{"compound": "amorphous In-Ga-Zn oxide (In:Ga:Zn = 1:3:6)", "system": "O atom (bonded to 1 In, 1 Ga and 1 Zn; 3.73 Å from the defect) at an O vacancy holding one H (charge -1; as H on metal; the missing O was bonded to 1 Ga and 2 Zn; nearest metals Ga at 1.5 Å, Zn at 1.7 Å, Zn at 1.8 Å, Zn at 2.7 Å and Ga at 3.3 Å)", "method": "r2SCAN", "remark": "not checked against measurements; a learned potential made the glass; metals trap two of the electrons, and in HSE06 such forms are almost never as stable as charge +1; without the cell's charged background, about 0.2 eV higher per unit of positive charge; with the core hole its sign may differ", "initial-state chemical shift of the O 1s binding energy from its mean in the defect-free film [eV]": -0.72, "initial-state ΔBE(O 1s) vs. the same atom without the defect [eV]": -0.29}
{"compound": "wurtzite zinc monoxide", "system": "oxygen self-interstitial, charge +1, spin 1/2, about C1 symmetry, nucleus: Zn with 4 O at 1.92 to 2.10 Å, 2.1 Å from the atom with the most spin", "method": "PBEsol on HSE06 geometries", "CQ(⁶⁷Zn) [MHz]": 40.5, "local spin population from Voronoi analysis [electrons]": 0.022}